Computed values

| crystal | space group | system | method | remark | result |
|---|---|---|---|---|---|
| BiF5 | I4/m | - | PBE+D3(BJ) | - | elastic modulus C33 187.3 GPa; elastic modulus C44 8.79 GPa; polycrystalline Poisson's ratio ν (Hill average) 0.209 |
| Sb1 Sc1 Se2 Te1 | R3m, #160 | - | PBE+D3(BJ) | - | elastic modulus C33 68.65 GPa; elastic modulus C44 27.17 GPa; polycrystalline Poisson's ratio ν (Hill average) 0.240 |
| wurtzite MgTe | P63mc | - | PBEsol | - | elastic modulus C33 56.20 GPa; elastic modulus C44 9.84 GPa; polycrystalline Poisson's ratio ν (Hill average) 0.362; speed of sound (longitudinal, polycrystalline) 3.688 km/s; polycrystalline shear wave velocity 1.717 km/s; θD from elastic constants 178.7 K |
| Li8SnO6 | P63cm | - | LDA | - | elastic modulus C33 140.1 GPa; elastic modulus C44 56.24 GPa; polycrystalline Poisson's ratio ν (Hill average) 0.263; speed of sound (longitudinal, polycrystalline) 6.692 km/s; polycrystalline shear wave velocity 3.794 km/s; θD from elastic constants 596.3 K |
| Ruddlesden-Popper Sr2ZrO4 | - | under an applied pressure of 4 GPa | PBE | - | elastic modulus C33 248.8 GPa; elastic modulus C44 60.33 GPa; polycrystalline Poisson's ratio ν (Hill average) 0.276; speed of sound (longitudinal, polycrystalline) 6.715 km/s; polycrystalline shear wave velocity 3.733 km/s; θD from elastic constants 498.4 K |
| C2 Si1 Ta1 | P3m1, #156 | - | PBEsol | - | elastic modulus C33 412.3 GPa; elastic modulus C44 54.65 GPa; polycrystalline Poisson's ratio ν (Hill average) 0.313; speed of sound (longitudinal, polycrystalline) 6.509 km/s; polycrystalline shear wave velocity 3.395 km/s; θD from elastic constants 492.0 K |
| Li1 Mg2 | P-3m1, #164 | - | PBEsol | - | elastic modulus C33 62.13 GPa; elastic modulus C44 13.61 GPa |
| O2 Se1 Y2 | I4/mmm, #139 | - | PBEsol | - | elastic modulus C33 155.5 GPa; elastic modulus C44 8.01 GPa; polycrystalline Poisson's ratio ν (Hill average) 0.344 |
| Mo1 S4 Ti1 | P-6m2, #187 | - | GFN1-xTB (tight binding) | doubtful: it relaxed to a cell whose proportions differ from the given one's by over 8% | elastic modulus C33 81.63 GPa; elastic modulus C44 3.42 GPa |
| Al1 Cu2 O4 Sc1 | P-3m1, #164 | - | PBE | - | elastic modulus C33 434.1 GPa; elastic modulus C44 28.42 GPa; polycrystalline Poisson's ratio ν (Hill average) 0.331; speed of sound (longitudinal, polycrystalline) 6.875 km/s; polycrystalline shear wave velocity 3.454 km/s; θD from elastic constants 508.8 K |
| Cd1 S1 Se1 Zn1 | P3m1, #156 | - | PBEsol | - | elastic modulus C33 112.9 GPa; elastic modulus C44 17.91 GPa; polycrystalline Poisson's ratio ν (Hill average) 0.346; speed of sound (longitudinal, polycrystalline) 4.239 km/s; polycrystalline shear wave velocity 2.055 km/s; θD from elastic constants 239.7 K |
| cristobalite-type BAsO4 | - | - | LDA | - | elastic modulus C33 115.7 GPa; elastic modulus C44 53.82 GPa; polycrystalline Poisson's ratio ν (Hill average) 0.202; speed of sound (longitudinal, polycrystalline) 5.480 km/s; polycrystalline shear wave velocity 3.349 km/s; θD from elastic constants 495.4 K |
| wurtzite AlSb | P6_3mc, #186 | - | RPBE | - | elastic modulus C33 104.0 GPa; elastic modulus C44 24.77 GPa |
| delafossite AuAlO2 | R-3m, #166 | - | PBEsol+U+D3 | - | elastic modulus C33 525.9 GPa; elastic modulus C44 13.89 GPa; polycrystalline Poisson's ratio ν (Hill average) 0.361; speed of sound (longitudinal, polycrystalline) 5.346 km/s; polycrystalline shear wave velocity 2.492 km/s; θD from elastic constants 375.8 K |
| In4TeSeS2 | P3m1 | - | PBE+D3(BJ) | - | elastic modulus C33 34.53 GPa; elastic modulus C44 9.80 GPa; polycrystalline Poisson's ratio ν (Hill average) 0.274 |
| Co2 H2 Th1 | P6/mmm, #191 | - | PBEsol | - | elastic modulus C33 224.9 GPa; elastic modulus C44 37.99 GPa; polycrystalline Poisson's ratio ν (Hill average) 0.388; speed of sound (longitudinal, polycrystalline) 4.440 km/s; polycrystalline shear wave velocity 1.902 km/s; θD from elastic constants 289.6 K |
| Mo2 S8 Ta1 W1 | P-6m2, #187 | - | GFN1-xTB (tight binding) | - | elastic modulus C33 89.26 GPa; elastic modulus C44 7.05 GPa |
| B2NP | R3m | - | LDA | - | elastic modulus C33 633.3 GPa; elastic modulus C44 190.5 GPa |
| Cd2 Mg1 Te3 | P6_3mc, #186 | - | r2SCAN | - | elastic modulus C33 67.74 GPa; elastic modulus C44 11.50 GPa; polycrystalline Poisson's ratio ν (Hill average) 0.346; speed of sound (longitudinal, polycrystalline) 3.385 km/s; polycrystalline shear wave velocity 1.641 km/s; θD from elastic constants 168.2 K |
| S3 Se1 Zr2 | P3m1, #156 | - | GFN1-xTB (tight binding) | doubtful: it relaxed to a cell whose proportions differ from the given one's by over 8% | elastic modulus C33 71.05 GPa; elastic modulus C44 7.30 GPa; polycrystalline Poisson's ratio ν (Hill average) 0.348 |
| S4 W1 Zr1 | P-6m2, #187 | - | GFN1-xTB (tight binding) | doubtful: it relaxed to a cell whose proportions differ from the given one's by over 8% | elastic modulus C33 78.72 GPa; elastic modulus C44 9.10 GPa |
| S1 Se1 Zr1 | P3m1, #156 | - | PBE+D3(BJ) | - | elastic modulus C33 47.29 GPa; elastic modulus C44 13.42 GPa |
| SrZrO2Se | P4/mmm | - | PBE | - | elastic modulus C33 145.9 GPa; elastic modulus C44 32.63 GPa; polycrystalline Poisson's ratio ν (Hill average) 0.252; speed of sound (longitudinal, polycrystalline) 6.017 km/s; polycrystalline shear wave velocity 3.462 km/s; θD from elastic constants 425.8 K |
| Cr3 Ge2 | P-6m2, #187 | - | PBEsol | - | elastic modulus C33 366.2 GPa; elastic modulus C44 58.31 GPa; polycrystalline Poisson's ratio ν (Hill average) 0.336; speed of sound (longitudinal, polycrystalline) 6.261 km/s; polycrystalline shear wave velocity 3.115 km/s; θD from elastic constants 437.3 K |